First-principles data

| crystal | space group | theory | elastic constant C44 [GPa] | Poisson's ratio (Hill average) | longitudinal speed of sound in a polycrystal [km/s] | transverse speed of sound in a polycrystal [km/s] | elastic Debye temperature [K] |
|---|---|---|---|---|---|---|---|
| Si5Sn | R32 | PET-MAD-S 1.6 (machine-learned potential) | 20.86 | 0.393 | 4.602 | 1.931 | 249.8 |